Calculated properties

Crystal	Space group	Case	Method	Remark	Result
InNbO4	P2/c	+1.5% shear strain between [100] and [010]	HSE06+BSE	-	binding energy Eb of the lowest-energy direct exciton 0.551 eV; lowest optically allowed excitonic transition energy 4.535 eV; BSE refractive index at 589 nm 2.303
rhombohedral Cd3 Te7 Zn4	No. 160	-	DD-r2SCANH	-	calculated minimum vertical band gap 1.810 eV
trigonal F6 Mo1 Sr1	No. 149	-	DFT-r2SCAN	-	E_f -3.28 eV per atom
orthorhombic O4 Pt1 Ru1	No. 65	+2.4% (001) biaxial strain	DFT-PBEsol	-	minimum optical phonon frequency ω_min at the Γ point (imaginary modes negative) 119.0 cm^-1
Ca2NiPtGa	Imm2	-	MS-PBEl	-	cell volume per atom 20.6 Å^3/atom
tetragonal Li2 Mg1 Se4 Si1	No. 121	-	DFT-PBEsol	-	ΘD (elastic) 240.7 K
monoclinic Al3 Nb2 V1	No. 12	-	SCAN+rVV10	doubtful: the cell and its end members may not have kept one structure	VAl–NbAl mixing energy (Cmmm endmembers as reference) 4.577 meV/atom
orthorhombic Fe1 Mn2 Mo3 Nb3 W3	No. 44	-	TM	-	net magnetization 0.09 μB per atom
orthorhombic F3 Sb1	No. 40	under 1 GPa	rVV10	doubtful: it relaxed to a cell whose proportions differ from the given one's by over 8%	minimum optical phonon frequency ω_min at the Γ point (imaginary modes negative) 62.25 cm^-1
wolframite-type ScTaO₄	No. 13	+2% [100] uniaxial strain	DFT-HSE06	-	calculated minimum vertical band gap 5.747 eV
tetragonal Ag1 As1 Sc2 Se2	No. 119	-	DFT-HSE06	-	calculated minimum vertical band gap 2.425 eV
rhombohedral ordered Cd₀.₂Zn₀.₈Te	No. 160	-	SevenNet-l3i5 (machine-learned potential)	-	E_f -0.47 eV per atom
hexagonal Ge2 Mg3 Pt1 Zn3	No. 189	-	HISS	-	density of electronic states g(E) within roughly 0.2 eV on either side of the Fermi level 0.219 states/eV per atom
tetragonal Hf1 Ni6 Sb1	No. 123	-	DFT-PBEsol	without LO-TO splitting	highest phonon wavenumber at q = 0 (without LO–TO splitting) 250 cm^-1
Sr2Mg2HfScPt4	C222	-	DFT-HSE06	-	bulk modulus 82 GPa
ZnGa4P4S	R3m	-	DFT-PBEsol	-	bulk modulus 83 GPa
orthorhombic Ba2 Ga1 Hg3	No. 25	lattice fixed to that of Ba₂Ag₃Ga	DFT-HSE06	-	calculated band-gap energy 0.00 eV
MgAl2Se4	I-42m	-	rev-vdW-DF2	-	bulk modulus 40 GPa
trigonal Ca1 Cd7 O8	No. 156	-	DFT-r2SCAN	-	cell volume per atom 16.4 Å^3/atom
tetragonal Cd1 La1 Y1 Zn1	No. 99	-	MACE-MPA-0 (machine-learned potential)	-	E_f -0.35 eV per atom
orthorhombic Sn1 Y1	No. 63	-	SevenNet-l3i5 (machine-learned potential)	without LO-TO splitting	highest phonon wavenumber at q = 0 (without LO–TO splitting) 154 cm^-1
rhombohedral C2 F6 O6 S2 Zn1	No. 148	-	HSE06+D3(BJ)	-	E_f -1.56 eV per atom
Ga5P4As	R3m	-	GFN1-xTB (tight binding)	-	cell volume per atom 22.8 Å^3/atom
tetragonal Hg3 La2 Sr1	No. 123	-	PET-MAD-S 1.6 (machine-learned potential)	without LO-TO splitting	highest phonon wavenumber at q = 0 (without LO–TO splitting) 114 cm^-1